First-principles data

Au5Ag2In6Sb2 (P1), Ge substituting for In (site 4 of 6), 1 in 12 / WC (remark: doubtful: it includes the strain energy of another functional's geometry) / substitution energy E_sub: 0.55 eV
monoclinic SnIn₉Au₅ (Cm), substitutional zinc on the gold site (site 1 of 5), 1 in 15 / HSE06 / substitution energy E_sub: 0.86 eV
monoclinic CoBaSO (P2₁/m), substitutional sodium on the barium site, 1 in 8 / BEEF-vdW (remark: doubtful: it includes the strain energy of another functional's geometry) / substitution energy E_sub: 2.79 eV
rhombohedral SnPb₃Te₄ (R3̄m), substitutional iodine on the tellurium site (next to 3 Pb and 3 Sn), 1 in 16 / PET-OMat-S (machine-learned potential) / substitution energy E_sub: -0.05 eV
KClF2 (R-3m), Se substituting for Cl, 1 in 8 / AM05 (remark: doubtful: it includes the strain energy of another functional's geometry) / substitution energy E_sub: 0.88 eV
monoclinic VZr₂Hf₂S₁₀ (C2/m), substitutional gallium on the zirconium site, 1 in 4 / rVV10 / substitution energy E_sub: 3.62 eV
2H-NbSe2 (P63/mmc), Ga substituting for Nb, 1 in 8 / r2SCAN (remark: doubtful: it includes the strain energy of another functional's geometry) / substitution energy E_sub: 2.37 eV
tetragonal ZnNiRhHf (I4̄m2), substitutional molybdenum on the hafnium site, 1 in 8 / MACE-MPA-0 (machine-learned potential) / substitution energy E_sub: 1.93 eV
δ′-NbN (P63/mmc), La substituting for Nb, 1 in 18 / HSE06 / substitution energy E_sub: 2.83 eV
orthorhombic Sn₄Zn₃AgCa₂ (C222), substitutional gallium on the tin site (site 2 of 3), 1 in 12 / r2SCAN / substitution energy E_sub: -0.26 eV
tetragonal Co₂RhTi (P4/mmm), substitutional iron on the rhodium site, 1 in 8 / PBEsol / substitution energy E_sub: 0.68 eV
orthorhombic Nb₃NaO₈ (Ibam), substitutional titanium on the niobium site (8-fold site), 1 in 6 / HSE06 (remark: doubtful: it includes the strain energy of another functional's geometry) / substitution energy E_sub: 2.62 eV